Calculated properties

With LDA, we obtain for fluorite-type SnO2 in Fm-3m (remark: doubtful: it includes the strain energy of another functional's geometry) an energy relative to the rutile structure of 216.1 meV/atom.
Calculations on alpha-quartz SiO2 with non-SCC DFTB (tight binding) yield an energy relative to the rutile structure of -164.2 meV/atom.
Calculations on GeO2 in Fm-3m with rigid-ion Morse (force field) yield an energy relative to the rutile structure of 756.6 meV/atom.